Computed values

PBEsol+DMFT gives Ti4ZnPt [Cmmm] a calculated band gap of 0.0 eV.

BEEF-vdW gives VPtGe [P2₁/m] a calculated band gap of 0.0 eV.

vdW-DF-C09 predicts that VMoSi₄ [C2/m] has a calculated band gap of 0.0 eV.

HSE03 predicts that CsLaIn2I6 [R3] (+1.6% biaxial strain in the (0001) plane, other dimensions held) has a calculated band gap of 3.0 eV.

sX-LDA predicts that PbHgS₂ [P-3m1] has a calculated band gap of 0.3 eV.

CAM-B3LYP predicts that RbNa₂F₃ [Immm] has a calculated band gap of 10.9 eV.

PBEsol predicts that TiV₄W [F-43m] (biaxially strained by +2% in the (001) plane) has a calculated band gap of 0.0 eV.

HSE06 gives RbScO₂ [P6₃/mmc] (uniaxial [1-100] strain of +2%) a calculated band gap of 5.0 eV.